Computed values

Within PET-OMat-S (machine-learned potential), AlCo6P4 [P-6m2] is found to have an E_f of -0.58 eV/atom.
Within PBEsol, wurtz-stannite Cu2CdSiS4 (-0.75% [010] uniaxial strain) is found to have a total energy per atom referenced to zero strain of 0.271 meV atom⁻¹ and a uniaxial stress (+ tensile, − compressive) of -0.620 GPa.
Within r²SCAN, VW [Cmmm] is found to have an electronic density of states near the Fermi level (within about 0.2 eV) of 0.913 states/eV per atom, an average electron speed at the Fermi level of 4.974 10⁵ m/s, a polarization-averaged intraband plasma energy of 7.162 eV and a ⟨ρλ⟩ (orientational average) of 5.945 10⁻¹⁶ Ω m².
Within PBEsol, ZrTa5 [P2/m] is found to have an electronic density of states near the Fermi level (within about 0.4 eV) of 1.393 states/eV per atom and a highest Γ-point phonon frequency of the simulation cell of 182.6 cm-1.